BEEF-vdW on rev-vdW-DF2 geometries run on bare (-111) surface of the monoclinic polymorph of ZrO2, ordered monolayer of the carboxylic acid C5H10O2 (R-COOH → RCOO* + H*, R = butyl, H* on a surface anion), surface density 2.25 molecules per nm², 1 in each cell (remark: not checked against measurements) finished: monolayer formation energy per molecule from the uncoated substrate and the vapor (negative values favorable) = -2.23 eV
r2SCAN+rVV10 on rev-vdW-DF2 geometries run on bare Cu(111), ordered monolayer of the sulfonic acid C10H5F17O3S (R-SO3H → RSO3* + ½ H2, R = 1H,1H,2H,2H-perfluorodecyl), 3.04 molecules per nm², 1 per cell (remark: not checked against measurements) finished: monolayer formation energy per molecule from the uncoated substrate and the vapor (negative values favorable) = -2.10 eV, Φ_bare = 4.94 eV
optB88-vdW on rev-vdW-DF2 geometries run on pristine Cu2O(111), ordered monolayer of the thiol C11H22S (R-SH → RS* + H*, R = undec-10-enyl, H* on a surface anion), surface density 3.23 molecules per nm², 1 in each cell (remark: not checked against measurements; a non-stoichiometric surface may be more stable; includes a rearrangement of the surface) finished: monolayer formation energy per molecule from the uncoated substrate and the vapor (negative values favorable) = -2.84 eV
rev-vdW-DF2 run on bare rutile TiO2(110), ordered monolayer of the thiol C4H10S (R-SH → RS* + H*, R = butyl, H* on a surface anion), surface density 5.23 molecules per nm², 2 in each cell (remark: not checked against measurements; sensitive to the slab's thickness; not every molecule is bonded to the surface; protons moved, so the layer isn't quite the equation's product) finished: monolayer formation energy per molecule from the uncoated substrate and the vapor (negative values favorable) = -0.85 eV, SAM formation energy per area vs the unfunctionalized surface and gas-phase precursor (favorable when negative) = -4.5 eV/nm²
BEEF-vdW on rev-vdW-DF2 geometries run on bare monoclinic WO3(001), ordered monolayer of the alcohol C18H38O (R-OH → RO* + H*, R = octadecyl, H* on a surface anion), 3.69 molecules per nm², 2 per cell (remark: not checked against measurements; protons moved, so the layer isn't quite the equation's product) finished: monolayer formation energy per molecule from the uncoated substrate and the vapor (negative values favorable) = -2.01 eV
r2SCAN+rVV10 on rev-vdW-DF2 geometries run on clean tungsten (110) surface, ordered monolayer of the thiol C4H10S (R-SH → RS* + ½ H2, R = butyl), surface density 3.54 molecules per nm², 1 in each cell (remark: not checked against measurements) finished: monolayer formation energy per molecule from the uncoated substrate and the vapor (negative values favorable) = -2.87 eV, Φ_bare = 5.01 eV
optB88-vdW on rev-vdW-DF2 geometries run on bare (-111) surface of the monoclinic polymorph of HfO2, ordered monolayer of the thiol C8H18S (R-SH → RS* + H*, R = octyl, H* on a surface anion), surface density 4.58 molecules per nm², 2 in each cell (remark: not checked against measurements; protons moved, so the layer isn't quite the equation's product) finished: monolayer formation energy per molecule from the uncoated substrate and the vapor (negative values favorable) = -2.05 eV
optB88-vdW on rev-vdW-DF2 geometries run on bare Mo(110), ordered monolayer of the sulfonic acid C4H10O3S (R-SO3H → RSO3* + ½ H2, R = butyl), 3.58 molecules per nm², 1 per cell (remark: not checked against measurements) finished: monolayer formation energy per molecule from the uncoated substrate and the vapor (negative values favorable) = -2.96 eV
r2SCAN+rVV10 on rev-vdW-DF2 geometries run on bare Ru(0001), ordered monolayer of the carboxylic acid C9H18O2 (R-COOH → RCOO* + ½ H2, R = octyl), 3.97 molecules per nm², 1 per cell (remark: not checked against measurements) finished: monolayer formation energy per molecule from the uncoated substrate and the vapor (negative values favorable) = -2.07 eV, Φ_bare = 5.17 eV
BEEF-vdW on rev-vdW-DF2 geometries run on clean cobalt (0001) surface, ordered monolayer of the amine C4H11N (R-NH2 → RNH2*, R = butyl), surface density 4.76 molecules per nm², 1 in each cell (remark: not checked against measurements) finished: monolayer formation energy per molecule from the uncoated substrate and the vapor (negative values favorable) = -0.68 eV, Φ_bare = 5.14 eV
optB88-vdW on rev-vdW-DF2 geometries run on clean gold (111) surface, ordered monolayer of the carboxylic acid C13H26O2 (R-COOH → RCOO* + ½ H2, R = dodecyl), surface density 5.49 molecules per nm², 2 in each cell (remark: not checked against measurements; without the herringbone reconstruction) finished: monolayer formation energy per molecule from the uncoated substrate and the vapor (negative values favorable) = -1.24 eV
rev-vdW-DF2 run on (100)-oriented germanium (2x1 reconstruction, each dimer atom passivated by one hydrogen atom), ordered monolayer of the alkyne C20H38 (Ge-H* + R-C≡CH → Ge-CH=CHR*, R = octadecyl), surface density 3.13 molecules per nm², 1 in each cell (remark: not checked against measurements) finished: monolayer formation energy per molecule from the uncoated substrate and the vapor (negative values favorable) = -3.39 eV, SAM formation energy per area vs the unfunctionalized surface and gas-phase precursor (favorable when negative) = -10.6 eV/nm²
optB88-vdW on rev-vdW-DF2 geometries run on (111) face of Si with one Si–H bond per top-layer atom, ordered monolayer of the alkyne C20H38 (Si-H* + R-C≡CH → Si-CH=CHR*, R = octadecyl), surface density 3.91 molecules per nm², 2 in each cell (remark: not checked against measurements) finished: monolayer formation energy per molecule from the uncoated substrate and the vapor (negative values favorable) = -4.13 eV
BEEF-vdW on rev-vdW-DF2 geometries run on bare α-Al2O3(0001), ordered monolayer of the thiol C8H18S (R-SH → RS* + H*, R = octyl, H* on a surface anion), 2.56 molecules per nm², 1 per cell (remark: not checked against measurements) finished: monolayer formation energy per molecule from the uncoated substrate and the vapor (negative values favorable) = -1.78 eV
BEEF-vdW on rev-vdW-DF2 geometries run on pristine TiN(100), ordered monolayer of the phosphonic acid C8H19O3P (R-PO(OH)2 → RPO3* + H2, R = octyl), surface density 3.74 molecules per nm², 1 in each cell (remark: not checked against measurements) finished: monolayer formation energy per molecule from the uncoated substrate and the vapor (negative values favorable) = -2.83 eV, Φ_bare = 3.15 eV
rev-vdW-DF2 run on bare rutile SnO2(110), ordered monolayer of the thiol C18H38S (R-SH → RS* + H*, R = octadecyl, H* on a surface anion), surface density 4.66 molecules per nm², 2 in each cell (remark: not checked against measurements; sensitive to the slab's thickness; the slab's gap closes, so charge may pass between its sides) finished: monolayer formation energy per molecule from the uncoated substrate and the vapor (negative values favorable) = -2.68 eV, SAM formation energy per area vs the unfunctionalized surface and gas-phase precursor (favorable when negative) = -12.5 eV/nm²
rev-vdW-DF2 run on α-quartz SiO2(0001) with 9.7 geminal silanols per nm², ordered monolayer of the silanetriol C6H7F9O3Si (O-H* + R-Si(OH)3 → O-Si(OH)2R* + H2O, R = 1H,1H,2H,2H-perfluorohexyl), 3.25 molecules per nm², 2 per cell (remark: not checked against measurements; the silanes aren't cross-linked) finished: monolayer formation energy per molecule from the uncoated substrate and the vapor (negative values favorable) = -0.75 eV, SAM formation energy per area vs the unfunctionalized surface and gas-phase precursor (favorable when negative) = -2.4 eV/nm²